Simulation summary

r2SCAN+rVV10 gives BaZrO₃(100) on LaP(100) a work of separation of 1.91 J/m², a shortest distance across of 2.61 Å and an interface dipole of -0.923 eV.
r2SCAN+rVV10 gives NbAu₂(11-20) on cubic C(100) (remark: this method failed a lab check: work of separation) a work of separation of 3.67 J/m².
r2SCAN+rVV10 predicts that Pbcn MgNb2O6(100) on Pbcn CaNb2O6(100) has a work of separation of 2.76 J/m², a shortest distance across of 2.09 Å and an interface dipole of 2.50 eV.
r2SCAN+rVV10 predicts that SiC(111)B [F-43m] on cubic ZrO₂(111) has a work of separation of 2.63 J/m², a shortest distance across of 1.95 Å and an interface dipole of 1.83 eV.
r2SCAN+rVV10 predicts that PbTe(100) on SrMoO₄(112) has a work of separation of 0.395 J/m², a shortest distance across of 2.81 Å and an interface dipole of 0.0132 eV.
r2SCAN+rVV10 gives Ti(10-10) on MgSb₂O₆(101) (remark: this method failed a lab check: work of separation) a work of separation of 5.29 J/m².
r2SCAN+rVV10 predicts that YOF(0001) on Sr₃GaN₃(0001) has a work of separation of 0.599 J/m², a shortest distance across of 2.51 Å and an interface dipole of 0.115 eV.
r2SCAN+rVV10 gives P4/nmm LaOF(100) on P-3m1 Nd2O2Se(01-11), fit 3 a work of separation of 0.991 J/m², a shortest distance across of 2.34 Å and an interface dipole of -1.43 eV.
r2SCAN+rVV10 predicts that NaCl(100) on Cu₂ZnSnS₄(100) has a work of separation of 0.212 J/m², a shortest distance across of 2.87 Å and an interface dipole of -0.0862 eV.
r2SCAN+rVV10 predicts that P63/mmc TaS2(0001) on Fm-3m BaSe(100) (remark: this method failed a lab check: work of separation) has a work of separation of 0.511 J/m².
r2SCAN+rVV10 gives hexagonal C(0001) on SnO₂(110), fit 2 (remark: this method failed a lab check: work of separation) a work of separation of 0.389 J/m².
r2SCAN+rVV10 predicts that PbSb₂O₆(10-11) on MgB₉N(10-11) has a work of separation of 2.85 J/m², a shortest distance across of 1.44 Å and an interface dipole of 0.256 eV.
r2SCAN+rVV10 predicts that cubic ZnS(110) on ThO₂(110) has a work of separation of 1.35 J/m², a shortest distance across of 1.97 Å and an interface dipole of 2.66 eV.
r2SCAN+rVV10 predicts that Cu₂GeTe₃(010) on BaTe(100) (remark: this method failed a lab check: work of separation) has a work of separation of 0.376 J/m².
r2SCAN+rVV10 predicts that KZnF₃(110) on LaGaO₃(100) has a work of separation of 2.15 J/m², a shortest distance across of 1.94 Å and an interface dipole of 0.349 eV.
r2SCAN+rVV10 gives ZrIr₃(110) on Cd(10-10) a work of separation of 3.32 J/m², a shortest distance across of 2.69 Å and a contact potential of 0.709 eV.
r2SCAN+rVV10 gives Al(111) on Pt₂B(0001) a work of separation of 3.87 J/m², a shortest distance across of 2.45 Å and a contact potential of -1.30 eV.
r2SCAN+rVV10 predicts that NdSb(100) on KCl(100) (remark: this method failed a lab check: work of separation) has a work of separation of 0.608 J/m².
r2SCAN+rVV10 gives hexagonal BN(0001) on InGaZnO₄(11-20) a work of separation of 0.403 J/m², a shortest distance across of 2.81 Å and an interface dipole of -0.515 eV.
r2SCAN+rVV10 predicts that tetragonal ZrO₂(100) on GaGeTe(0001), fit 2 has a work of separation of 0.472 J/m², a shortest distance across of 3.24 Å and an interface dipole of 0.270 eV.
r2SCAN+rVV10 gives the Ru(0001)/ZrSiO₄(101) interface (remark: this method failed a lab check: a work of adhesion's change between two substrates) a work of separation of 1.35 J/m², a work of adhesion (at most twice the metal's surface energy) of 1.35 J/m² and a contact angle of 126 degrees.
r2SCAN+rVV10 gives the Re(0001)/N-ended tungsten carbide-type TaN(0001) interface a work of separation of 4.50 J/m², a work of adhesion (at most twice the metal's surface energy) of 4.50 J/m², a contact angle of 66.1 degrees and a spacing of 1.54 Å.
r2SCAN+rVV10 gives the Os(0001)/tetragonal zirconia-type HfO₂(101) interface (remark: this method failed a lab check: a work of adhesion's change between two substrates) a work of separation of 1.50 J/m², a work of adhesion (at most twice the metal's surface energy) of 1.50 J/m² and a contact angle of 126 degrees.
r2SCAN+rVV10 gives Gd₂O₃(110) on Si₃Ge(112) [diamond structure (110)] a work of separation of 2.03 J/m², a shortest distance across of 1.70 Å and an interface dipole of -3.28 eV.
r2SCAN+rVV10 predicts that PbO(100) on NdBO₃(011) has a work of separation of 0.408 J/m², a shortest distance across of 2.76 Å and an interface dipole of 0.414 eV.
r2SCAN+rVV10 gives MgF₂(100) on ZnSe(100) a work of separation of 0.207 J/m², a shortest distance across of 2.35 Å and an interface dipole of -0.0666 eV.
r2SCAN+rVV10 predicts that PbCl₂(001) on Rb₂PtS₂(001) has a work of separation of 0.608 J/m², a shortest distance across of 2.73 Å and an interface dipole of 2.48 eV.
r2SCAN+rVV10 gives RuSi(100) on OsSi(100) a work of separation of 5.41 J/m², a shortest distance across of 2.37 Å and an interface dipole of -0.203 eV.
r2SCAN+rVV10 predicts that InVO₄(001) on Zn₂V₂O₇(110) has a work of separation of 1.17 J/m², a shortest distance across of 1.99 Å and an interface dipole of -0.897 eV.
r2SCAN+rVV10 gives Pt(111) on MoSe₂(0001) (remark: this method failed a lab check: work of separation) a work of separation of 1.18 J/m².
r2SCAN+rVV10 predicts that Ti(0001) on K₂O(111) (remark: this method failed a lab check: work of separation) has a work of separation of 0.452 J/m².
r2SCAN+rVV10 predicts that PtCoO₂(0001) on CaO(100) (remark: this method failed a lab check: work of separation) has a work of separation of 1.81 J/m².